First-principles data

Q: What does r²SCAN+rVV10 give for the point defect As_Sn in 4H-SnS2 (space group P6_3mc) (sublattice concentration 1/8)?
A: The substitution energy is 1.93 eV.

Task: estimate the DFT (r2SCAN) result for the point defect V_N⁰ (2-fold site) in orthorhombic SrN6 (space group Fddd) (supercell size: 56 atoms).
Answer: net spin moment of the cell 1 μB and largest spin moment on one atom 0.175 μB

Q: What does DFT (r2SCAN) give for the point defect Ti_Mn in orthorhombic Sr2Mn2O5 (space group Pbam) (sublattice concentration 1/8) (remark: not the ground state)?
A: The substitution energy is -3.39 eV.

Task: estimate the BEEF-vdW result for the (10-10) surface of Sr3PdSn3Bi2 (space group P-62m) (21.2 Å film) (remark: doubtful: it includes the strain energy of another functional's geometry).
Answer: surface energy 0.41 J/m2

Q: What does r²SCAN+SOC give for the (100) surface of LaAg2Zn2 (space group I4/mmm) (8.5 Å film) (remark: doubtful)?
A: The density of states within about 0.2 eV of the Fermi level is 0.581 states/eV per atom.

Q: What does DFT (r2SCAN) give for the point defect V_Nb⁰ (site 2 of 3) in tetragonal SrNb7O9 (space group P4/mmm) (supercell size: 34 atoms)?
A: The mean outward shift of the defect site's first shell of neighbours is 0.062 Å and the largest shift of a host atom is 0.398 Å.

Q: What does DFT (r2SCAN) give for monoclinic YPd2Zn5 (space group C2/m)?
A: The density of states within about 0.4 eV of the Fermi level is 0.392 states/eV per atom.

Q: What does DFT (PBEsol) give for trigonal Ga5AlN3As3 (space group P31m) (remark: without LO-TO splitting)?
A: The top optical phonon is 559 cm-1.

Q: What does DFT (r2SCAN) give for the (11-20) surface of La2Pt2SbP (space group P3m1) (6.6 Å film)?
A: The ionization energy is 3.80 eV.

Q: What does DFT (PBEsol) give for Pt substituting for Ni in BaNiO3 (space group P63mc) (1 in 6)?
A: The lattice constant a is 5.594 Å, the lattice constant c is 4.918 Å, the mean distance from the doped site to its 6 nearest neighbours is 2.011 Å and the change in volume per atom is 2.900 %.

Task: estimate the HSE06+BSE result for tetragonal SrHfO3 (space group P4/mbm).
Answer: reflectance at 589 nm 13.98 % and refractive index at 589 nm 2.195

Task: estimate the DFT (PBEsol) result for the point defect Fe_Ti (site 1 of 2) in orthorhombic BaTiO3 (space group C222_1) (sublattice concentration 1/6).
Answer: substitution energy 6.24 eV

Task: estimate the r²SCAN+rVV10 result for a neutral Co vacancy (site 3 of 3) in Co3NiGe8 (space group C2) (36-atom cell).
Answer: density of states within about 0.4 eV of the Fermi level 0.321 states/eV per atom

Task: estimate the DFT (r2SCAN) result for triclinic FeSi4P4 (space group P1).
Answer: lattice constant a 4.868 Å, lattice constant b 5.540 Å and lattice constant c 6.056 Å

Q: What does DFT (PBEsol) give for hexagonal Ti2IrAl3 (space group P6_3/mmc)?
A: The density of states within about 0.4 eV of the Fermi level is 0.926 states/eV per atom, the spin polarisation near the Fermi level is 0.10 % and the largest spin moment on one atom is 0.425 μB.

Task: estimate the hybrid DFT (HSE06) result for the (11-20) surface of hexagonal SrHSBr (space group P6_3mc) (film 9.3 angstroms in thickness).
Answer: calculated smallest direct gap 4.745 eV